Computed values

We ran DFT-r2SCAN on AlNiPd$_{6}$ (P4/mmm, No. 123) and found that its ρ is 10.57 g cm⁻³, its average distance from each atom to its closest neighbor is 2.717 angstrom, its lattice parameter a is 5.443 angstrom, its lattice parameter c is 3.840 angstrom and its average nearest-neighbor distance at the 12-coordinate Al site is 2.720 angstrom.

We ran DFT-PBEsol on InPd$_{2}$Hf (P4/mmm, No. 123) and found that its elastic modulus C$_{13}$ is 105.2 GPa, its elastic modulus C$_{33}$ is 165.7 GPa, its elastic modulus C$_{44}$ is 35.51 GPa, its Poisson's ratio from the Hill-averaged bulk and shear moduli is 0.369, its v$_{L}$ (polycrystal) is 3.941 km s⁻¹ and its transverse elastic wave velocity in the polycrystal is 1.797 km s⁻¹.